B substituting for V in an off-center position in vanadium disilicide (space group P6₂22, #180) was studied in r2SCAN, where its relaxation volume (243-site supercell) equals 1.0 Å³, its distance from the defect atom to the nearest V atom equals 2.06 Å, its displacement of the B defect atom from the center of its site equals 1.08 Å and its Bader charge of the B defect atom equals -1.45 e. The reaction O-H* + HfCp(NMe2)3 → O-Hf(C5H5)(NMe2)2* + HNMe2 (HfCp(NMe2)3 = (cyclopentadienyl)tris(dimethylamido)hafnium) on methyl-functionalized amorphous SiO₂ (model of SiOCH) with 2.8 Si-CH₃/nm² and 1.4 OH/nm² (1.45 nm² cell) was studied in HSE06-D3(BJ)//r²SCAN+rVV10 (remark: not checked against measurements; one patch of a glass that a learned potential made; the slab may have a lower form), where its reaction energy (from the separated reactants to the adsorbed products) equals -2.17 eV, its reaction energy (from the separated reactants to the separated products) equals -1.67 eV and its desorption energy of the gaseous product equals 0.50 eV. Within r²SCAN+rVV10, wz-GaN:Mg,Ge with 8.33% Mg and 8.33% Ge as percentages of all cation sites (stress-free, one quasi-random Ga40Mg4Ge4N48 cell, single domain) (remark: not checked against measurements) is found to have a piezoelectric constant e33 of 0.82 C/m², a piezoelectric constant e31 of -0.44 C/m², a piezoelectric constant e15 of -0.31 C/m² and a piezoelectric constant e31,f of a clamped film of -0.66 C/m². the aqueous cleavage of the Hf-N bond of Hf(OH)3-NHHf(OH)3 (a cluster model of the oxidised surface of a nitride of Hf) by HF2⁻ (3 further explicit waters, etchant at 1 mol/L, a path on which the metal first binds the new group) was studied in ωB97M-V/C-PCM//B3LYP-D4 (remark: this method missed its lab check; the metal has fewer neighbors than in many solids, so may react far more easily than its film; the metal may hold too few waters; ωB97M-V's barriers on metals are below measured ones; forms with a further bridge, which can be much lower, were left out), where its Gibbs energy barrier at 25 °C (largest rise from the reactants or any minimum reached first, even off the path) equals 99.1 kJ/mol and its log10 of the Eyring rate per bond in s⁻¹ (25 °C, 1 mol/L of etchant) equals -4.6. a free-standing (010) film of 6 cation layers cut from monoclinic (P21/c) HfO2 (in-plane lattice relaxed, with areas as cut, bare) was studied in r²SCAN on r²SCAN+rVV10 geometries (remark: not checked against measurements), where its surface energy (mean of both faces) equals 1.52 J/m2, its energy relative to the bulk monoclinic (P21/c) phase equals 417.8 meV per cation and its magnitude of the difference between its faces' vacuum levels equals 0.00 eV. One impact of a neutral 15 eV He atom on clean (100) surface of tungsten (incident along the normal, on a line that passes 0.42 Å from W at the top and 1.76 Å from W 1.5 Å below the top, slab at 0 K, depths below the host's highest atom, negative above it) was studied in r²SCAN molecular dynamics (remark: one trajectory, not a mean), where its distance from the projectile to its nearest atom (at 14.7 fs) equals 1.89 Å, its distance from the projectile to its nearest atom (at 17.3 fs) equals 2.27 Å, its distance from the projectile to its nearest atom (at 19.8 fs) equals 2.50 Å, its distance from the projectile to its nearest atom (at 22.3 fs) equals 2.87 Å, its distance from the projectile to its nearest atom (at 24.8 fs) equals 3.32 Å and its distance from the projectile to its nearest atom (at 27.3 fs) equals 3.84 Å. Within r²SCAN+rVV10, antimony cluster (n = 3) on a bare TiN(100) substrate (lowest heaped or upright form) is found to have a shortest Sb-Sb distance within the cluster of 2.77 Å, a shortest distance to a surface Ti atom of 3.00 Å, a net Bader charge on the cluster of -0.85 e, a net Hirshfeld spin moment on the cluster of 0.7 μB and an adhesion energy against the free cluster frozen in this shape (positive if bound) of 2.18 eV. The reaction Cl* + SiH3Me → H* + SiH2MeCl (SiH3Me = methylsilane) on Si(100)-(2×1) with two Cl per dimer, one on each dimer atom (1.18 nm² cell) was studied in rev-vdW-DF2//r²SCAN+rVV10 (remark: r2SCAN+rVV10 missed its lab check on barriers), where its activation barrier (from the adsorbed state) equals 1.41 eV and its transition-state energy (relative to the separated reactants) equals 1.23 eV. Within rev-vdW-DF2, the reaction Mo(NH2)F3* → MoF3* + NH2* on Mo/N-terminated β-Mo2N(001) is found to have a Mo-N distance in the transition state (breaking bond) of 3.16 Å, a magnitude of the transition state's imaginary frequency (rigid slab) of 148 cm-1, a net Bader charge on the adsorbate in the transition state of -1.14 e and a zero-point correction to the forward barrier of -0.05 eV. lone K atom on a substrate-free pristine 1T-HfSe₂ single layer was studied in RPBE on r²SCAN+rVV10 geometries (remark: the same calculation in r2SCAN+rVV10 missed its lab check), where its binding energy (at its deepest site, against the free atom, positive if bound) equals 2.18 eV. Within transition-state theory on rev-vdW-DF2//r²SCAN+rVV10, tetrakis(dimethylamido)molybdenum adsorbed on a full inhibitor layer of acetylacetone (enol) (bound by Hacac → C5H7O2* + ½ H2; 3.3 per nm²) on bare Mo(110) (1.54 nm² cell) (remark: not checked against measurements; with estimated vibrations) is found to have a log10 of the rate constant of molecular desorption in s⁻¹ (150 °C) of 12.6. Within HISS, an interstitial N2 molecule in amorphous InGaZnO4 of low density (5.53 g/cm³) (at a site beside a void where it rests at charge 0 as an N2 molecule, with N bonded to no metal, and N bonded to no metal, Fermi level at the conduction band minimum, against N2 gas) (remark: a learned potential made the glass; not checked against measurements; without dispersion; one site in one model) is found to have a formation energy (charge 0) of 0.16 eV. An In atom (bonded to 5 O; 3.12 Å from the defect) at interstitial H (charge -1; as H on metal; nearest metals Zn at 1.7 Å, In at 2.0 Å, Ga at 2.5 Å, Zn at 3.0 Å and In at 3.1 Å) in amorphous indium gallium zinc oxide with an atomic ratio of In:Ga:Zn = 4:2:3 was studied in r2SCAN (remark: not checked against measurements; a learned potential made the glass; usually not the lowest form at this charge; includes a lasting rearrangement of the glass; without the cell's charged background, about 0.2 eV higher per unit of positive charge; with the core hole its sign may differ), where its initial-state In 1s binding-energy shift (relative to its element's mean in the defect-free film) equals -0.01 eV and its initial-state In 1s binding-energy shift (relative to the same atom without the defect) equals -0.14 eV. gaseous CHCl (name: chloromethylene) was studied in PBE0-D3(BJ)//ωB97X-D3(BJ) (remark: a ground state's spin is unsure), where its vertical ionization energy equals 9.62 eV and its adiabatic ionization energy equals 8.99 eV. Within ωB97M-V//ωB97X-D3(BJ), the dissociative attachment process e + TiCl₃(OAc) → Cl⁻ + TiCl₂(OAc) in the gas phase (remark: not checked against measurements) is found to have a thermochemical threshold energy at 0 K of -0.56 eV. An O atom (bonded to 4 In at 2.15 to 2.23 Å) in amorphous In₂O₃ (defect-free, quenched sample 4) was studied in LAK on r²SCAN geometries (remark: such values missed their lab check; a learned potential made the glass), where its quadrupole coupling C_Q of ¹⁷O equals -2.67 MHz.